## Ce3FeInS7 in P6_3, hexagonal
DFT (r2SCAN) results
minimum In–S interatomic distance: 2.41 Å
minimum Fe–S interatomic distance: 2.51 Å
minimum Ce–S interatomic distance: 2.85 Å

## Ba2U(SH)S4 in Cmc2_1, orthorhombic
r2SCAN+rVV10 results
minimum H–S interatomic distance: 1.35 Å
minimum U–S interatomic distance: 2.44 Å
minimum Ba–S interatomic distance: 3.09 Å

## BiSn5Te4 in I4/mmm, tetragonal
r2SCAN+rVV10 results
minimum Bi–Sn interatomic distance: 3.14 Å
minimum Sn–Te interatomic distance: 3.14 Å

## SrAuAl6 in P4/mmm
DFT (r2SCAN) results
NN Al–Al separation: 2.61 Å
minimum Au–Al interatomic distance: 2.62 Å
minimum Sr–Al interatomic distance: 3.34 Å